Compound	Space group	System	Functional	Remark	Result	expt.
KLiTe2Zn	I-4m2, No. 119	-	DFT (r2SCAN)	-	net spin moment 0.00 μB/atom	-
HfTi3O8	P-1	-	r²SCAN+rVV10	-	volume per atom 10.1 Å^3/atom	-
CaLaMgTaO6	Pc	-	DFT (r2SCAN)	-	ρ 6.47 g cm⁻³; energy above the convex hull of competing phases -23 meV/atom; cohesion energy 6.67 eV atom⁻¹	-
Ac4GeTe3	Cmmm, No. 65	-	DFT (PBEsol)	-	ρ 7.94 g cm⁻³; energy above the convex hull of competing phases 4 meV/atom; total density of states (TDOS) at EF 0.40 per eV per atom	-
K2NiF4-type O4RuSr2 (001)	-	-	DFT (r2SCAN)	-	surface energy γ 0.78 J/m2	-
Ta2TiW8	C2/m, No. 12	-	DFT (r2SCAN)	-	modulus of rigidity 110 GPa; modulus of elasticity in tension 290 GPa	-
monoclinic AlNbO4	C2/m	Pd on Al's site	r²SCAN, against HSE06's band edges	-	donor level below the CBM 2.23 eV; acceptor ionization energy ΔEA from the valence band edge 3.73 eV; deepest defect level measured from the nearest band edge 2.23 eV	-
Ag2MgSiTe4	I-42m, No. 121	manganese on the silicon site	the study of a defect (r²SCAN+rVV10, along one configuration coordinate)	-	FWHM of the defect emission band at room temperature 0.16 eV	-
HfSeTa	P4/nmm, No. 129	-	DFT (r2SCAN)	-	enthalpy of formation -0.87 eV atom⁻¹	-
TiRuGa	I4mm	(110) surface	DFT (r2SCAN)	-	surface energy γ 1.19 J/m2	-
Al2Zr	Cmmm, No. 65	-	DFT (r2SCAN)	-	volume per atom 18.0 Å^3/atom	-
Er2S4Zn (101)	Pnma, No. 62	-	r²SCAN+rVV10	about 1.1 eV more on a face of like energy; 4f levels left out	electron affinity (semilocal DFT) 3.26 eV; E_vac − E_VBM (semilocal DFT) 5.96 eV	-
Mo2O9Zn3	P21/m, No. 11	sulfur interstitial	the study of a defect (r²SCAN, against HSE06's band edges)	-	ΔEf of the defect at midgap under optimal growth conditions for its formation 2.67 eV; formation energy of the interstitial with the Fermi level at midgap, referenced to the pure element 2.12 eV	-
τ-Al3B6Co20	-	-	DFT (PBEsol)	-	net spin moment 0.60 μB/atom	saturation moment per atom 0.41 μB (Cr23C6 type)
CdCu2S3SeSn	Cm, No. 8	-	r²SCAN+rVV10	-	calculated bandgap 0.24 eV	-
Ni9O10 (10-3)	P-1, No. 2	-	RPBE	on (10−3), next to Ni and O	dissociative adsorption barrier of gas-phase H2 (RPBE) 0.58 eV; RPBE transition-state energy for H2 dissociation 0.58 eV; RPBE dissociative adsorption energy of H2 (adjacent fragments) -0.11 eV	-